DFT results

At the DFT-r2SCAN level, CdHgS2 in Cm (remark: doubtful: it includes the strain energy of another functional's geometry) shows an energy of mixing from CdS and HgS in the P63mc structure of 3.237 meV/atom.